We ran HSE06 hybrid DFT on Y_In in c-indium oxide (charge +1, spin 1/2, on the In site with 6 O at a mean 2.19 Å, about C2 symmetry, nucleus: In with 6 O at 2.15 to 2.18 Å, 2.15 Å from the atom with the most spin) (remark: the isotropic part lacks core polarization) and found that its isotropic hyperfine coupling constant a_iso for ¹¹⁵In is -253 MHz and its b(¹¹⁵In) (A∥ = a + 2b) is -7.61 MHz.